Task: estimate the r2SCAN result for nickel platinum silicide (NiPtSi2) in P2_1/m, #11.
Answer: mean interband ε2 from 800 to 2500 nm 19

Task: estimate the r2SCAN+rVV10 result for C12H12Br3N2Sb in P-1, #2.
Answer: mean Bader charge (N) -1.37 e, mean Bader charge (H) 0.07 e, mean Bader charge (C) 0.17 e, mean Bader charge (Sb) 1.54 e and mean Bader charge (Br) -0.57 e

Task: estimate the r2SCAN result for the Hf-Cu-Zn compound HfCuZn4 in P4/mmm, #123.
Answer: width of hyperbolic range 0.00 eV and mean interband ε2 from 800 to 2500 nm 38

Q: What does r2SCAN give for the Sc-Pt-Cu compound Sc2Pt3Cu2 in C2/m, #12?
A: The resistivity times mean free path along worst axis is 17.6 ×10⁻¹⁶ Ω m².

Task: estimate the r2SCAN result for the Y-Pd-Al compound Y4PdAl3 in P4/mmm, #123.
Answer: mean Bader basin volume (Y) 17.1 Å³, mean Bader basin volume (Pd) 28.4 Å³ and mean Bader basin volume (Al) 28.9 Å³

Q: What does r2SCAN+rVV10 give for Rb2NaYbBr6 in Fm-3m?
A: The volume is 33.9 Å³ per atom.

Q: What does r2SCAN+U give for strontium yttrium iron oxide (Sr3YFe2O9) in P-3m1, #164?
A: The absorption of a small sphere in water (400 to 700 nm) is 12 μm²/μm³ and the absorption of a small sphere in water (700 to 1350 nm) is 13 μm²/μm³.

Q: What does r2SCAN+rVV10 give for barium gold tin antimonide (Ba2Au4SnSb3) in P-4m2, #115?
A: The mean interband ε2 from 800 to 2500 nm is 26.

Task: estimate the r2SCAN result for calcium hafnium oxide (Ca2Hf3O8) in C2/m, #12.
Answer: bulk over shear modulus 2.30, longitudinal sound speed 5.43 km/s, transverse sound speed 2.85 km/s, mean sound speed 3.19 km/s, Debye temperature 393 K and minimum lattice thermal conductivity 1.1 W/(m K)

Q: What does r2SCAN+rVV10 shifted to the HSE06 gap give for Sr2SnTe4 in Ama2?
A: The calculated onset above band gap is 0.70 eV, the onset of direct absorption at 10 per μm is 2.44 eV, the direct absorption at 589 nm is 0.45 per μm and the efficiency of an ideal solar cell 0.5 μm thick by direct absorption is 13.4 %.

Task: estimate the r2SCAN+rVV10 result for ZrCl4 in Pca21.
Answer: gap slope with pressure -113 meV/GPa, calculated gap slope with log volume 1.45 eV, calculated least direct gap slope with log volume 1.54 eV and hydrostatic bulk modulus 12.8 GPa

Q: What does r2SCAN give for strontium zinc gallium germanide (SrZnGaGe2) in I-4m2, #119?
A: The mean Bader charge (Sr) is 1.41 e, the mean Bader charge (Zn) is 0.05 e, the mean Bader charge (Ga) is -0.05 e and the mean Bader charge (Ge) is -0.71 e.